[r2SCAN molecular dynamics] tungsten disulphide, PKA on the W sublattice, 2H, PKA with 6 S neighbours, 150 atoms, T = 0 K, r2SCAN+rVV10 lattice, ≈3° from one bond vector, heading into that neighbour, 3° from the closest bond vector, θ_c = 130°, passing 0.1 Å from the S atom 2.4 Å ahead (remark: not checked against measurements; from the kinematics of one head-on collision with a free atom): E_min of Xe ions to transfer E_d (any surviving defect) = 26.7 eV, threshold electron energy for any lasting knock-on damage = 1070 keV
[r2SCAN molecular dynamics] AlF3, recoiling F atom, α-AlF3 structure, bonded to 2 Al, 176-atom cell at 0 K, kicked along [-0.81 -0.19 1 0.1], 79° from pointing at a bonded neighbour, on a line that passes 0.8 Å from the F atom 3.3 Å ahead (remark: not checked against measurements; may depend on the cell's size, as an interstitial ended nearer an image of its vacancy; from the kinematics of one head-on collision with a free atom): E_min of Xe ions to transfer E_d (any surviving defect) = 77.4 eV, threshold electron energy for any lasting knock-on damage = 240 keV